Cu1 F6 Zn2 (Pnnm) / r2SCAN+U / volume per atom 12 A^3/atom